DFT results

Calculations on Al5Ni4Co (No. 123) with DFT-r2SCAN yield an electric field gradient Vzz at Co of 0.57 ×10²¹ V/m², a Co-site field-gradient asymmetry parameter of 0.00, an absolute value of the nuclear quadrupole coupling constant of cobalt of 5.75 MHz and a highest NQR transition frequency for Co of 1.23 MHz.
Calculations on MnCaOSe (No. 62) with DFT-r2SCAN yield an electric field gradient Vzz at Se of -4.43 ×10²¹ V/m² and a Se-site field-gradient asymmetry parameter of 0.63.
With DFT-r2SCAN, we obtain for AlMn6Si (No. 123) an electric field gradient Vzz at Al of -0.61 ×10²¹ V/m², an Al-site field-gradient asymmetry parameter of 0.13, an absolute value of the nuclear quadrupole coupling constant of aluminum of 2.17 MHz, a highest NQR transition frequency for Al of 0.650 MHz, an electric field gradient Vzz at Si of 0.68 ×10²¹ V/m² and a Si-site field-gradient asymmetry parameter of 0.42.
With r2SCAN+rVV10, we obtain for TaP2NCl12 (No. 15) an electric field gradient Vzz at Ta of 3.45 ×10²¹ V/m², a Ta-site field-gradient asymmetry parameter of 0.87, an absolute value of the nuclear quadrupole coupling constant of tantalum of 264 MHz, a highest NQR transition frequency for Ta of 52.0 MHz, an electric field gradient Vzz at P of -4.69 ×10²¹ V/m² and a P-site field-gradient asymmetry parameter of 0.11.